DFT results

wurtzite ZnO in P63mc, (11-20) surface by r2SCAN+rVV10 -> E_surf 1.4 J m⁻²
PrIr3B2(10-11) surface in P6/mmm by r2SCAN meta-GGA -> E_surf 1.7 J m⁻²
Hf2CS2(0001) surface in R-3m by r2SCAN meta-GGA -> E_surf 0.0 J m⁻²
Ac3Au2Si2(100) surface in C2/m by r2SCAN meta-GGA -> E_surf 0.5 J m⁻²
Pt2B(10-11) surface in P6_3/mmc by r2SCAN+rVV10 -> E_surf 1.6 J m⁻²
CeThN2(10-14) surface in R-3m by GGA-PBE -> E_surf 1.0 J m⁻²
lutetium oxyiodide (LuOI) in P4/nmm, (001) face by r2SCAN+D4 -> E_surf 0.1 J m⁻²
La4NiBe(001) surface in Amm2 by r2SCAN meta-GGA -> E_surf 0.6 J m⁻²